Formula & Space group & Functional & Formation energy [eV/atom] \\
\hline
monoclinic Na2ZnNi3O8 & #12 & r2SCAN+U & -1.15 \\
orthorhombic Pd3V2S8 & #55 & r²SCAN & -0.67 \\
tetragonal TaVP & #139 & GGA-PBEsol & -0.83 \\
Rb2Bi2Al2O7 & P-3m1 & r²SCAN & -2.21 \\